Computed values

## α-silver gallium oxide (01-12), O-terminated, with AgGa beneath, from the bulk band edges
HSE06 results
IP: 6.31 eV

## tetragonal Pb9O4Br10 (001) (space group P4/n), terminated by half a layer of Br, with 5 Br beneath, from the bulk band edges
HSE06 results
IP: 7.15 eV

## trigonal copper(I) phosphate (10-12) (space group P-3m1), terminated by 2 Cu (out of Cu2O2), with O, 2 O (out of Cu2O2) and Cu beneath, from the bulk band edges
r2SCAN results
IP: 5.22 eV

## monoclinic Sr2PtHfO6 (10-1) (space group P21/c), terminated by 2 O, with O beneath, from the bulk band edges
r2SCAN results
IP: 5.41 eV